| Formula | Space group | Case | Method | Remark | Result |
|---|---|---|---|---|---|
| LiFeN | Pmn21, no. 31 | (100)-oriented surface, 7.1 Å slab | PBEsol | - | work function Φ 3.49 eV |
| NiAgCu2In8 | C222, no. 21 | Li_Cu (next to 8 In and 2 Ni), on 1 of 6 sublattice sites | HISS | - | density of states within about 0.4 eV of the Fermi energy 0.310 states/eV per atom |
| V4CrFe3 | P4/mmm, no. 123 | Va_Cr[0], 32-atom simulation cell | PBEsol | doubtful | cell spin magnetic moment 5.319 μ_B |
| β-Li3TaO4 | C2/c | Pd substituting for Li (site 1 of 3), 1 in 12 | r2SCAN+rVV10 | - | cell spin magnetic moment 1 μ_B; largest single-site spin moment (m_max) 0.727 μ_B |
| W2CoPt | I4/mmm, no. 139 | - | PBEsol | - | bulk modulus B 315 GPa |
| V2Ir3Pt3 | P-6m2, no. 187 | Ir_V[0] (site 2 of 2), 24-atom simulation cell, with respect to the elemental phases | PBEsol | - | energy of formation 2.56 eV |
| MoVSe2Te2 | Pm, no. 6 | isolated sheet, thickness of 3 layers | rVV10 | - | magnetic moment 0.13 μB/atom |
| Ge2Te3 | R-3m, no. 166 | isolated sheet, 1-layer | rev-vdW-DF2 | - | cleaving energy 0.46 J/m² |
| HfMn2O3 | P-62c | - | HSE06 | - | density of states within about 0.4 eV of the Fermi energy 0.224 states/eV per atom; spin polarization near the Fermi level -88.55 %; largest single-site spin moment (m_max) 4.211 μ_B; energy relative to the composition-weighted average of HfO and MnO in their P-62m forms -84.94 meV atom⁻¹ |
| ZrCd | P4/nmm | (110) surface, 8.7 Å film | r2SCAN+rVV10 | - | surface energy σ 1.60 J/m² |
| ordered CsFeI2.5Br0.5 | Cm, no. 8 | - | PBEsol | - | highest zone-center phonon frequency of the computed cell 278.0 cm^-1; largest single-site spin moment (m_max) 3.295 μ_B |
| CaTiN2 | Pmmn | (100) surface, 3.6 Å film | HSE06 | - | surface energy σ 1.13 J/m² |